{"compound": "BaCu2O2", "space_group": "I41/amd", "method": "r2SCAN+U", "bulk modulus [GPa]": 76}
{"compound": "ScTe₂", "space_group": "Immm", "method": "r2SCAN+U+rVV10", "bulk modulus [GPa]": 55}
{"compound": "NaBi₂FeO₆", "space_group": "R3", "method": "r2SCAN+U", "bulk modulus [GPa]": 109}
{"compound": "BaAuSb", "space_group": "P6₃/mmc", "method": "r²SCAN", "bulk modulus [GPa]": 50}
{"compound": "Zn₂InCr₃S₈", "space_group": "R3̄m", "method": "r²SCAN", "bulk modulus [GPa]": 89}
{"compound": "Gd₃AlO", "space_group": "Pm3̄m", "method": "r2SCAN+rVV10", "bulk modulus [GPa]": 87}
{"compound": "Gd₃SbO₇", "space_group": "Cmcm", "method": "r²SCAN", "bulk modulus [GPa]": 165}
{"compound": "CdAl₅O₈", "space_group": "F4̄3m", "method": "r²SCAN", "bulk modulus [GPa]": 193}